First-principles data

Ruddlesden-Popper bilayer calcium ruthenate by r2SCAN+U => bulk modulus B_0 154 GPa
eta-Zr3Zn3O by r2SCAN => bulk modulus B_0 134 GPa
Cu2CdSnTe4 [I-4, #82] by r2SCAN => bulk modulus B_0 48 GPa
Al4SiO8 [C2/m, #12] by r2SCAN => bulk modulus B_0 204 GPa [experiment: Al4SiO8 (mullite, Pbam): bulk modulus = 167.5 GPa (single crystal, 298 K, derived from single-crystal elastic constants, resonant ultrasound spectroscopy)]